First-principles data

Mo3B2(201) [P4/mbm]/CdSe(110) [F-43m] | r2SCAN+rVV10 with HSE06 band edges (remark: this method failed a lab check: a barrier's change between two metals on one substrate) | n-type barrier height -0.342 eV | p-type barrier height 1.73 eV
HoRh(110) [Pm-3m]/ZrGeTe4(010) [Cmc2_1] | r2SCAN+rVV10 with HSE06 band edges (remark: this method failed a lab check: a barrier's change between two metals on one substrate; 4f levels left out) | n-type barrier height 0.166 eV | p-type barrier height 0.472 eV
V3Sb(100) [Pm-3n]/GeS(001) [Pnma] | r2SCAN+rVV10 with HSE06 band edges (remark: this method failed a lab check: a barrier's change between two metals on one substrate) | n-type barrier height 1.14 eV | p-type barrier height 0.549 eV
Pd(100) [Fm-3m]/Lu2SiO5(11-1) [C2/c] | r2SCAN+rVV10 with HSE06 band edges (remark: this method failed a lab check: a barrier's change between two metals on one substrate) | n-type barrier height 3.33 eV | p-type barrier height 3.19 eV
a-Al0.5Sr0.5O0.91N0.23/GaN | r2SCAN with hybrid band edges (remark: a learned potential made the glass; this method failed a lab check: barrier for electrons) | electron barrier from GaN into Al0.5Sr0.5O0.91N0.23 1.67 eV
Ti(10-10)/monolayer PdSe2 contact | r2SCAN+rVV10 with HSE06 band edges (remark: the sheet didn't stay whole; this method failed a lab check: a barrier's change between two contacts, against spectra) | n-type barrier height 1.29 eV | p-type barrier height 0.951 eV
a-NbYO4/GaN | r2SCAN with hybrid band edges (remark: a learned potential made the glass; this method failed a lab check: barrier for electrons) | electron barrier from GaN into NbYO4 0.962 eV
Zr2Se(010) [Pnnm]/BN(110) [F-43m] | r2SCAN+rVV10 with HSE06 band edges (remark: this method failed a lab check: a barrier's change between two metals on one substrate) | n-type barrier height 2.94 eV | p-type barrier height 2.85 eV